[r2SCAN] rubidium nickel trichloride (RbNiCl3) (Pm-3m): formation energy = -1.5 eV atom⁻¹